First-principles data

According to DFT-r2SCAN, a Zn atom (bonded to 5 O; 2.56 Å from the defect) at interstitial H (charge +1; as a hydroxyl; nearest metals Ga at 2.4 Å, Zn at 2.6 Å, Zn at 2.6 Å, Ga at 2.6 Å and Zn at 2.7 Å) in amorphous gallium-zinc oxide (1:1 Ga:Zn) (remark: such values missed their lab check; a learned potential made the glass) has a C_Q (e²qQ/h) of ⁶⁷Zn of -36.6 MHz and an asymmetry ηQ of the quadrupole coupling tensor of 0.57.
According to HSE06 on r2SCAN geometries, a Zn atom (bonded to 4 O; 3.85 Å from the defect) at interstitial H (charge +1; as a hydroxyl; nearest metals Ga at 2.4 Å, Zn at 2.5 Å, Ga at 3.0 Å, Ga at 3.1 Å and Ga at 3.2 Å) in amorphous gallium-zinc oxide (5:1 Ga:Zn) (remark: such values missed their lab check; a learned potential made the glass) has a C_Q (e²qQ/h) of ⁶⁷Zn of -22.2 MHz.
At the LAK on r2SCAN geometries level, a Zn atom (bonded to 5 O; to 4 O without the defect; 2.80 Å from the defect) at an O vacancy (charge +2; the missing O was bonded to 2 In and 2 Zn; nearest metals In at 2.4 Å, In at 2.4 Å, Zn at 2.5 Å, Zn at 2.5 Å and Zn at 2.8 Å) in amorphous indium-zinc oxide (1:2 In:Zn) (remark: such values missed their lab check; a learned potential made the glass; includes a lasting rearrangement of the glass) shows a C_Q (e²qQ/h) of ⁶⁷Zn of -19.6 MHz.
According to DFT-r2SCAN, a Zn atom (bonded to 4 O; 3.37 Å from the defect) at an O vacancy holding one H (charge -1; as H on metal; the missing O was bonded to 4 Zn; nearest metals Zn at 1.6 Å, Zn at 1.8 Å, Zn at 1.8 Å, Zn at 2.5 Å and Zn at 3.4 Å) in amorphous Ga-Zn oxide (Ga:Zn = 1:5) (remark: such values missed their lab check; a learned potential made the glass; metals trap two of the electrons, and in HSE06 such forms are almost never as stable as charge +1) has a C_Q (e²qQ/h) of ⁶⁷Zn of 29.0 MHz and an asymmetry ηQ of the quadrupole coupling tensor of 0.69.
According to HSE06 on r2SCAN geometries, a Zn atom (bonded to 3 O; to 4 O without the defect; 2.18 Å from the defect) at an O vacancy (charge 0; the missing O was bonded to 1 Ga and 3 Zn; nearest metals Zn at 1.5 Å, Ga at 1.7 Å, Zn at 2.2 Å, Zn at 2.2 Å and Zn at 3.3 Å) in amorphous gallium-zinc oxide (1:2 Ga:Zn) (remark: such values missed their lab check; a learned potential made the glass) has a C_Q (e²qQ/h) of ⁶⁷Zn of 29.2 MHz.
At the LAK on r2SCAN geometries level, a Zn atom (bonded to 4 O; 2.52 Å from the defect) at interstitial H (charge +1; as a hydroxyl; nearest metals Zn at 2.5 Å, In at 2.7 Å, Zn at 3.0 Å, Zn at 3.1 Å and Ga at 3.4 Å) in amorphous InGaZnO4 of low density (5.24 g/cm³) (remark: such values missed their lab check; a learned potential made the glass; includes a lasting rearrangement of the glass) shows a C_Q (e²qQ/h) of ⁶⁷Zn of 19.5 MHz.
According to LAK on r2SCAN geometries, a Zn atom (bonded to 5 O at 1.95 to 2.18 Å) in amorphous In-Ga-Zn oxide (In:Ga:Zn = 2:1:3) (defect-free, quenched sample 5) (remark: such values missed their lab check; a learned potential made the glass) has a C_Q (e²qQ/h) of ⁶⁷Zn of -27.4 MHz.
At the r2SCAN with semicore states level, a Zn atom (bonded to 4 O at 1.92 to 2.09 Å) in amorphous indium-zinc oxide (1:5 In:Zn) (defect-free, quenched sample 3) (remark: such values missed their lab check; a learned potential made the glass) shows a C_Q (e²qQ/h) of ⁶⁷Zn of -20.1 MHz.
At the r2SCAN with semicore states level, a Zn atom (bonded to 4 O at 1.93 to 2.15 Å) in amorphous 1:4:1 indium-gallium-zinc oxide (defect-free, quenched sample 3) (remark: such values missed their lab check; a learned potential made the glass) shows a C_Q (e²qQ/h) of ⁶⁷Zn of 30.7 MHz.
According to LAK on r2SCAN geometries, a Zn atom (bonded to 4 O; 3.24 Å from the defect) at an O vacancy (charge +2; the missing O was bonded to 2 In and 2 Zn; nearest metals Zn at 2.1 Å, In at 2.2 Å, In at 2.3 Å, Zn at 2.4 Å and Zn at 3.2 Å) in amorphous 5:1:6 indium-gallium-zinc oxide (remark: such values missed their lab check; a learned potential made the glass) has a C_Q (e²qQ/h) of ⁶⁷Zn of 18.7 MHz.
At the LAK on r2SCAN geometries level, a Zn atom (with a share of the trapped electrons; neighbours O at 2.03, 2.06 and 2.07 Å; nearest metal Ga at 2.56 Å; 1.42 Å from the defect) at an O vacancy (charge 0; the missing O was bonded to 1 Ga and 3 Zn; nearest metals Zn at 1.4 Å, Ga at 1.6 Å, Zn at 2.4 Å, Zn at 2.6 Å and Zn at 3.3 Å) in amorphous 1:3:6 indium-gallium-zinc oxide (remark: such values missed their lab check; a learned potential made the glass; includes a lasting rearrangement of the glass; the sign means little, as η is near 1) shows a C_Q (e²qQ/h) of ⁶⁷Zn of 13.1 MHz and an asymmetry ηQ of the quadrupole coupling tensor of 0.90.
According to DFT-r2SCAN, a Zn atom (bonded to 4 O; 3.89 Å from the defect) at an O vacancy (charge 0; the missing O was bonded to 2 Ga and 2 Zn; nearest metals Zn at 1.6 Å, Zn at 1.6 Å, Ga at 1.9 Å, Ga at 2.5 Å and Ga at 3.5 Å) in amorphous Ga-Zn oxide (Ga:Zn = 2:1) (remark: such values missed their lab check; a learned potential made the glass) has a C_Q (e²qQ/h) of ⁶⁷Zn of 18.7 MHz and an asymmetry ηQ of the quadrupole coupling tensor of 0.23.
According to LAK on r2SCAN geometries, a Zn atom (bonded to 4 O; 3.30 Å from the defect) at interstitial H (charge -1; as a hydroxyl; nearest metals Zn at 2.4 Å, Zn at 2.5 Å, Zn at 2.6 Å, Zn at 2.7 Å and In at 2.8 Å) in amorphous In-Ga-Zn oxide (In:Ga:Zn = 1:1:2) (remark: such values missed their lab check; a learned potential made the glass; it may ionize in a larger cell; metals trap two of the electrons, and in HSE06 such forms are almost never as stable as charge +1) has a C_Q (e²qQ/h) of ⁶⁷Zn of -19.7 MHz.
According to LAK on r2SCAN geometries, a Zn atom (bonded to 4 O at 1.90 to 2.03 Å) in amorphous indium-zinc oxide (1:3 In:Zn) (defect-free, quenched sample 6) (remark: such values missed their lab check; a learned potential made the glass) has a C_Q (e²qQ/h) of ⁶⁷Zn of 26.7 MHz.
According to r2SCAN with semicore states, a Zn atom (bonded to 4 O at 1.92 to 2.02 Å) in amorphous indium-zinc oxide (2:1 In:Zn) (defect-free, quenched sample 5) (remark: such values missed their lab check; a learned potential made the glass) has a C_Q (e²qQ/h) of ⁶⁷Zn of 16.8 MHz.